Simulation summary

Calculations on a quaternary Heusler MnRhCoSn(110) slab (film thickness 4.3 Å) with GGA-PBEsol yield an E_vac − EF of 4.54 eV.